Simulation summary

Within DD-r2SCAN, the (Cl_C–H_i) defect complex in 4H-SiC (C_h site, net magnetic moment 0 μB when the charge is 0 and 1 μB when it is -1) (remark: a lower electronic state was found; the carrier changes its orbital on the way; depends on the cell's size; such barriers missed their lab check, and real ones can be far lower) is found to have a Marcus barrier for conduction-band electron capture by the 0 charge state of 0.02 eV and a non-radiative hole-capture barrier by Marcus theory, starting from charge state -1 of 2.34 eV. Within HISS, the (Zr_Ga–V_O) defect complex in β-Ga2O3 (C2/m) (on the 6-fold O-coordinated Ga site (mean Ga–O 2.00 Å) and the 4-fold Ga-coordinated O site (mean O–Ga 2.01 Å), magnetic moment 1 μB in the +2 charge state and 0 μB in the +1 state, metastable configuration for charges +2 and +1) (remark: one charge is never the lowest (negative U); the pair isn't bound at some charges; such barriers missed their lab check, and real ones can be far lower) is found to have a Marcus barrier for conduction-band electron capture by the +2 charge state of 0.19 eV. The (Ge_Si–S_Si) defect complex in diamond cubic Si (Fd-3m) (spin state with total moment 0 μB for defect charge +2 and 1 μB for defect charge +1) was studied in HISS (remark: the carrier changes its orbital on the way; such barriers missed their lab check, and real ones can be far lower), where its Marcus barrier for conduction-band electron capture by the +2 charge state equals 0.37 eV, its classical h⁺ capture barrier (CCD curve crossing, q_initial = +1) equals 0.68 eV and its non-radiative hole-capture barrier by Marcus theory, starting from charge state +1 equals 0.27 eV. Within DD-r2SCAN, V_Ti in anatase TiO2 (I4_1/amd) (spin state with total moment 1 μB for defect charge -3 and 0 μB for defect charge -4) (remark: one charge is never the lowest (negative U); from an extrapolated curve; such barriers missed their lab check, and real ones can be far lower) is found to have a Marcus barrier for conduction-band electron capture by the -3 charge state of 0.21 eV. Within HSE06 hybrid DFT, Au_Hf in ordered Hf0.5Zr0.5O2 (Pc) (spin state with total moment 0 μB for defect charge -3 and 1 μB for defect charge -4) (remark: it has rearranged away from the named sites; one charge is never the lowest (negative U); from an extrapolated curve; such barriers missed their lab check, and real ones can be far lower) is found to have a Marcus barrier for conduction-band electron capture by the -3 charge state of 0.22 eV. N on As's site next to a vacancy of As in zinc-blende GaAs (F-43m) (net spin 0 μB at charge +3 and 1 μB at charge +2) was studied in r2SCAN meta-GGA (remark: one charge is never the lowest (negative U); other motions may carry the capture; one charge would lose its carrier to a band; such barriers missed their lab check, and real ones can be far lower), where its Marcus barrier for conduction-band electron capture by the +3 charge state equals 0.23 eV. Within DD-r2SCAN, interstitial F next to interstitial H in bixbyite In2O3 (Ia-3) (net spin 1 μB at charge +1 and 0 μB at charge 0) (remark: from an extrapolated curve; such barriers missed their lab check, and real ones can be far lower) is found to have a Marcus barrier for conduction-band electron capture by the +1 charge state of 0.79 eV. Within r2SCAN meta-GGA, C on O's site next to La on Hf's site in monoclinic HfO2 (P21/c) (on the O site with 4 Hf neighbours at a mean 2.20 Å, net spin 0 μB at charge -1 and 1 μB at charge -2, in a metastable form at charge -2) (remark: a lower electronic state was found; from an extrapolated curve; such barriers missed their lab check, and real ones can be far lower) is found to have a Marcus barrier for conduction-band electron capture by the -1 charge state of 0.04 eV. Te_O in alpha-Al2O3 (spin state with total moment 1 μB for defect charge +1 and 0 μB for defect charge 0) was studied in DD-r2SCAN (remark: such barriers missed their lab check, and real ones can be far lower), where its non-radiative hole-capture barrier by Marcus theory, starting from charge state 0 equals 1.90 eV. Al on Si's site next to C on Si's site in α-quartz SiO2 (P3221) (net spin 1 μB at charge 0 and 0 μB at charge -1) was studied in HISS (remark: other motions may carry the capture; the carrier changes its orbital on the way; one vibration describes it poorly; such barriers missed their lab check, and real ones can be far lower), where its Marcus barrier for conduction-band electron capture by the 0 charge state equals 1.67 eV.